Calculated properties

Compound & Case & Method & Remark & Result \\
\hline
Si DB with Si_2O backbonding near the interface of HfO$_{2}$/SiO$_{2}$/Si(001) & 0.5 Å into the Si from interface 4, the lower (001) face of Si against SiO2, total charge 0, reaction: Si-H + H′2 → Si-H′ + HH′ & r²SCAN+rVV10 & one path at one site in one model; the same calculation in HSE06 missed its lab check & backward barrier 2.30 eV \\
Si(100)-(2×1), with one Cl on each dimer atom & etch step Cl(g) → Cl (on its neighbour Si), with the surface's Ge-Si (the named bond) parted (the first reaction of Cl• near the Ge-Si dimer bond of (*Si)2(*SiCl)GeCl; Ge in place of the reacting Si atom), 1.18 nm² cell & rev-vdW-DF2//r²SCAN+rVV10 & r2SCAN+rVV10 missed its lab check on barriers; another bond may react more easily; its electronic state is in doubt; semilocal DFT tends to lower or remove radicals' barriers; the etchant has already bound at the start; the path was followed in a higher electronic state; the saddle covers only part of the step; the saddle may be that of another motion & barrier height for the reverse reaction 0.45 eV \\
unsaturated bond on a Si atom bonded to three C atoms, close to the interface of SiO$_{2}$ on the polar faces of 4H-SiC, model 3 & 0.6 Å into the 4H-SiC from interface 1, the Si face, (0001), of 4H-SiC against SiO2, total charge 0, reaction: Si• + H2 → Si-H + H & HSE06 & one path at one site in one model; the released atom ends up bonded, not free; this method missed its lab check & backward barrier 2.21 eV \\
chlorinated α-Al2O3(0001), with 5.1 terminal Cl and 5.1 bridging OH per nm² & etch step *AlCl + *OH + HCl(g) → *AlCl-Cl + H2O(g) (HCl turning OH into H2O), 1.37 nm² cell & ωB97M-V//r²SCAN+rVV10 & not checked against measurements; the product is barely a minimum & reverse barrier from the adsorbed products 0.02 eV \\
Re(0001) bearing 8.6 terrace O per nm² & etch step *ReO + *O → ReO2(g) (the Re is an adatom, and takes O from the terrace), 1.05 nm² cell & RPBE//r²SCAN+rVV10 & not checked against measurements; a structure isn't fully relaxed & reverse barrier from the adsorbed products 0.47 eV \\
hydroxylated α-cristobalite SiO$_{2}$(101) (4.9 OH/nm², single silanols) & etch step (*O)3Si(CF3) + HF(g) + H2O(g) → (*O)2SiF(CF3) + *OH + H2O(g) (HF breaking the Si-O back bond, with H2O as the proton's relay), 1.63 nm² cell & rev-vdW-DF2//r²SCAN+rVV10 & r2SCAN+rVV10 missed its lab check on barriers; a lower path may exist; the product is barely a minimum; the saddle may be that of another motion & reverse barrier from the adsorbed products 0.02 eV \\
a Si dangling bond (backed by two N and one O) near the interface of Si4O5N2 on Si(001) & 4.1 Å into the amorphous Si4O5N2 from interface 1, total charge 0, reaction: Si-Cl + H2O → Si-OH + HCl & r²SCAN & one path at one site in one model; an end point may not be fully relaxed; not checked against measurements & backward barrier 0.79 eV \\
clean Si(001)-2×1 at an in-plane strain of +3.0% & reaction Ge (adatom) + Si (top layer) → Ge (top layer) + Si (adatom) (an adatom's exchange into the top layer), 2.51 nm² cell & RPBE//r²SCAN+rVV10 & not checked against measurements; a bare dimer is flat rather than buckled in some state; its electronic state is in doubt; on this stretched face a flat dimer may be lower & reverse activation barrier E$_{a}$(rev) 0.58 eV \\
an N dangling bond (backed by three Ga) near the interface of Si3N4 on the polar faces of Al0.25Ga0.75N & 0.9 Å into the Al0.25Ga0.75N from interface 2, the N face, (000-1), of Al0.25Ga0.75N against Si3N4, total charge 0, reaction: N-H + H′2 → N-H′ + HH′ & HISS & one path at one site in one model; an end point may not be fully relaxed; more than one step, with one saddle converged; the path dips below its end; not checked against measurements & backward barrier 0.95 eV \\
single oxygen vacancy near the interface between (100)-oriented orthorhombic Hf$_{0.5}$Zr$_{0.5}$O$_{2}$ and the amorphous SiO$_{2}$ beneath it & 1.8 Å into the amorphous SiO2 from interface 1, total charge 0, reaction: Si-Si + a free H atom → Si• + H-Si, or a bridge of H & r²SCAN & one path at one site in one model; an end point may not be fully relaxed; may include a change elsewhere in the stack; more than one step, with one saddle converged; the path dips below its end; not checked against measurements & backward barrier 0.48 eV \\
near-interface Si dangling bond with two O and one Si back-bonds at SiO$_{2}$ on Si(001) (model 2) & 0.9 Å into the amorphous SiO2 from interface 1, total charge 0, reaction: Si-H + HF → Si-F + H2 & r²SCAN+rVV10 & one path at one site in one model; not checked against measurements & backward barrier 2.58 eV \\
O vacancy near the amorphous Al$_{2}$O$_{3}$/amorphous InGaZnO$_{4}$ interface & 2.4 Å into the amorphous InGaZnO4 from interface 1, total charge 0, reaction: the O vacancy + H2 → 2 H on its cations & HISS & one path at one site in one model; not checked against measurements & backward barrier 1.70 eV \\